Calculated properties

CaCu2Ga8 (space group I4/mmm) / r2SCAN / mean atomic volume: 17.5 Å³ per atom
Sr2PbTi4SnO12 (space group Pmm2) / r2SCAN / magnetic moment: 0.00 μB per atom
Sr3YO4 (space group C2/m) / r2SCAN+rVV10 / bulk modulus B0: 111 GPa
Al1 In15 O24 (space group Aea2) / r2SCAN / volumetric mass density: 6.83 g cm⁻³ / energy relative to competing phases: 46 meV/atom / E_coh: 4.57 eV per atom